First-principles data

## Li3Ag [I4/mmm]
DFT-PBE results
elastic constant C33: 28.77 GPa
elastic constant C44: 21.96 GPa
Poisson's ratio (Hill average): 0.325
longitudinal speed of sound in a polycrystal: 3.558 km/s
transverse speed of sound in a polycrystal: 1.814 km/s
elastic Debye temperature: 235.1 K

## Mn<sub>3</sub>TiP<sub>4</sub>O<sub>16</sub> [Pm]
DFT (r2SCAN) results
largest spin moment on one atom: 4.480 μB

## Al<sub>2</sub>PtTi [Fm-3m], uniaxial strain ∥ [110]: +0.5%
EAM (force field) results
volume: 16.1 Å³ per atom

## TiNbMo2 [P2/m]
DFT (r2SCAN) results
calculated band gap: 0.00 eV

## NbTi<sub>2</sub>Zr<sub>2</sub>N<sub>5</sub> [C2/m], (001) biaxial strain, ε = -3%
SCAN results
density of states within about 0.2 eV of the Fermi level: 0.362 states/eV per atom

## wurtzite carborundum
DFT (r2SCAN) results
density: 3.223 g/cm³
mean distance to the nearest neighbour: 1.882 Å
lattice constant a: 3.074 Å
lattice constant c: 5.047 Å
mean distance from the C site to its 4 nearest neighbours: 1.886 Å
expt.: density = 3.2 g/cm³ (2H wurtzite, single crystal, X-ray density, X-ray diffraction), a = 3.081, c = 5.039 Å (α, wurtzite)

## IrCo [C2/m]
DFT-PBE results
density of states within about 0.2 eV of the Fermi level: 1.267 states/eV per atom
mean Fermi velocity: 3.012 10⁵ m/s
spin polarisation near the Fermi level: 1.15 %
largest spin moment on one atom: 1.480 μB

## SnSiGe2 [P2]
PET-OMat-S (machine-learned potential) results
volume: 20.7 Å³ per atom

## rocksalt sodium bromide [Fm-3m]
DFT-PBE results
density: 3.107 g/cm³
mean distance to the nearest neighbour: 3.018 Å
lattice constant a: 6.036 Å
mean distance from the Br site to its 6 nearest neighbours: 3.018 Å
expt.: density = 3.203 g/cm³ (cubic, 298 K), a = 5.96 Å (rock-salt (B1), 298 K)

## Ru2FeSi [Fm-3m]
DFT-PBE results
net magnetic moment: 0.97 μB per atom

## SnSi<sub>2</sub> [Cm]
PET-MAD-S 1.6 (machine-learned potential) results
volume: 24.6 Å³ per atom

## VMoS<sub>4</sub>, 2D sheet
DFT-PBEsol results
density of states within about 0.2 eV of the Fermi level: 0.525 states/eV per atom